Formula; Space group; Method; Density of states within about 0.2 eV of the Fermi level [states/eV per atom]; Spin polarisation near the Fermi level [%]; Largest spin moment on one atom [μB]
Ga2Cu4TiSc; P4/mmm; DFT (PBEsol); 0.635; 26.13; 0.300
CoRu3WTi3; P4mm; hybrid DFT (HSE06); 0.243; 15.99; 1.940